At the r²SCAN level, an As dopant on a Se site (site 3 of 7) in Mg2Cd4HgSe7 (R3m) (1 in 28) shows an a-axis lattice constant of 4.297 angstrom, a unit-cell parameter c of 73.97 angstrom, an average of the 4 shortest interatomic distances from the doping site of 2.574 angstrom and a per-atom volume change ΔV/V0 of -0.223 %.
At the GGA-PBEsol level, a Cd dopant on a Mn site in Heusler MnCo2Si (Fm-3m) (25% Cd) shows an a-axis lattice constant of 5.621 angstrom, an average of the 8 shortest interatomic distances from the doping site of 2.512 angstrom and a per-atom volume change ΔV/V0 of 3.294 %.
According to r²SCAN, an As dopant on a P site in Y2PTe (R-3m) (25% As) has an a-axis lattice constant of 4.145 angstrom, a unit-cell parameter c of 21.15 angstrom, an average of the 6 shortest interatomic distances from the doping site of 2.856 angstrom and a per-atom volume change ΔV/V0 of 1.029 %.
According to r²SCAN, a Mo dopant on an Al site (next to 6 Al and 6 Co) in Co2Al5 (P63/mmc) (1 in 20) has an a-axis lattice constant of 7.638 angstrom, a unit-cell parameter c of 7.555 angstrom, an average of the 12 shortest interatomic distances from the doping site of 2.584 angstrom and a per-atom volume change ΔV/V0 of 1.125 %.
According to r²SCAN, a Mg dopant on a Ti site in TiNbGe (P4/nmm) (1 in 8) has an a-axis lattice constant of 3.668 angstrom, a unit-cell parameter c of 7.330 angstrom, an average of the 8 shortest interatomic distances from the doping site of 2.648 angstrom and a per-atom volume change ΔV/V0 of 0.588 %.
At the r²SCAN+rVV10 level, a Nb dopant on a Se site in β-InSe (1 in 16) shows an a-axis lattice constant of 4.022 angstrom, a unit-cell parameter c of 16.30 angstrom, an average of the 3 shortest interatomic distances from the doping site of 2.712 angstrom and a per-atom volume change ΔV/V0 of -3.914 %.
At the GGA-PBEsol level, ScMnCo2C (P2/m) shows an a-axis lattice constant of 3.781 angstrom, a cell parameter along the b axis of 3.781 angstrom and a unit-cell parameter c of 3.811 angstrom.
At the r²SCAN level, a Co dopant on a Rh site in ScRhPtSn (I-4m2) (1 in 8) shows an a-axis lattice constant of 4.241 angstrom, a unit-cell parameter c of 7.492 angstrom, an average of the 12 shortest interatomic distances from the doping site of 2.875 angstrom and a per-atom volume change ΔV/V0 of -0.070 %.
At the r²SCAN level, O substituting for N (site 1 of 2) in ScZr5N6 (C2/m) (1 in 18) shows an a-axis lattice constant of 5.595 angstrom, a cell parameter along the b axis of 9.702 angstrom, a unit-cell parameter c of 5.600 angstrom, an average of the 6 shortest interatomic distances from the doping site of 2.359 angstrom and a per-atom volume change ΔV/V0 of 0.047 %.
According to r²SCAN, Y8As3PS4 (R-3m) has an a-axis lattice constant of 8.026 angstrom and a unit-cell parameter c of 19.56 angstrom.
At the r²SCAN level, Cu substituting for Pd in HfPtPd2 (P4/mmm) (25% Cu) shows an a-axis lattice constant of 3.916 angstrom, a unit-cell parameter c of 4.099 angstrom, an average of the 12 shortest interatomic distances from the doping site of 2.813 angstrom and a per-atom volume change ΔV/V0 of -0.997 %.
At the GGA-PBEsol level, a Eu dopant on a Sr site (next to 2 Pd and 10 Sn) in Sr2PdSn3 (Fmmm) (25% Eu) shows an a-axis lattice constant of 8.875 angstrom, a cell parameter along the b axis of 9.363 angstrom, a unit-cell parameter c of 16.23 angstrom, an average of the 12 shortest interatomic distances from the doping site of 3.507 angstrom and a per-atom volume change ΔV/V0 of -2.628 %.
At the r²SCAN level, a Sb dopant on an As site in Nb3AsSe3 (P63/m) (1 in 4) shows an a-axis lattice constant of 10.00 angstrom, a unit-cell parameter c of 3.577 angstrom, an average of the 6 shortest interatomic distances from the doping site of 2.775 angstrom and a per-atom volume change ΔV/V0 of 1.866 %.
According to r²SCAN, a B dopant on a S site in B1 ScS (12.5% B) has an a-axis lattice constant of 5.189 angstrom, an average of the 6 shortest interatomic distances from the doping site of 2.401 angstrom and a per-atom volume change ΔV/V0 of -1.101 %.
At the r²SCAN level, Fe5Co2Ni (I4/mmm) shows an a-axis lattice constant of 5.690 angstrom and a unit-cell parameter c of 5.694 angstrom.
According to GGA-PBEsol, Gd5V2O12 (C2) has an a-axis lattice constant of 12.20 angstrom, a cell parameter along the b axis of 5.763 angstrom and a unit-cell parameter c of 7.347 angstrom.
At the GGA-PBEsol level, ordered HgS0.5Se0.5 (I-42d) shows an a-axis lattice constant of 6.019 angstrom, a unit-cell parameter c of 12.02 angstrom, a density of 7.816 g cm⁻³, a mean nearest-neighbor separation of 2.580 angstrom and a Hg–neighbour distance averaged over the 4 closest atoms of 2.606 angstrom.
According to r²SCAN, a Cr dopant on a Ni site in L12 MnNi3 (1 in 24) has an a-axis lattice constant of 3.559 angstrom, an average of the 12 shortest interatomic distances from the doping site of 2.541 angstrom and a per-atom volume change ΔV/V0 of 0.934 %.
According to r²SCAN+D3(BJ), Hf3Sn2Se5Te5 (P1) has an a-axis lattice constant of 3.877 angstrom, a cell parameter along the b axis of 6.628 angstrom and a unit-cell parameter c of 17.09 angstrom.
According to r²SCAN, Sc4Au2AgGa (R-3m) has an a-axis lattice constant of 4.784 angstrom, a unit-cell parameter c of 23.46 angstrom, a density of 8.049 g cm⁻³, a mean nearest-neighbor separation of 2.913 angstrom and a shortest interatomic distance d_min of 2.905 angstrom.
At the r²SCAN level, a Lu dopant on a Sc site in delafossite ScCuO2 (R-3m) (1 in 7) shows an a-axis lattice constant of 3.246 angstrom, a unit-cell parameter c of 17.04 angstrom, an average of the 6 shortest interatomic distances from the doping site of 2.206 angstrom and a per-atom volume change ΔV/V0 of 1.919 %.
At the r²SCAN+rVV10 level, a Pb dopant on a Si site in CdI2-type SiS2 (1 in 9) shows an a-axis lattice constant of 3.343 angstrom, a unit-cell parameter c of 5.944 angstrom, an average of the 6 shortest interatomic distances from the doping site of 2.563 angstrom and a per-atom volume change ΔV/V0 of 4.737 %.
According to r²SCAN+D3(BJ), ScSbS3 (P21/m) has an a-axis lattice constant of 6.803 angstrom, a cell parameter along the b axis of 3.740 angstrom, a unit-cell parameter c of 9.086 angstrom, a density of 3.777 g cm⁻³, a mean nearest-neighbor separation of 2.541 angstrom and a lattice angle β of the conventional cell of 90.56 degrees.
According to r²SCAN, ZrGeSiN4 (I212121) has an a-axis lattice constant of 6.027 angstrom, a cell parameter along the b axis of 7.076 angstrom and a unit-cell parameter c of 7.343 angstrom.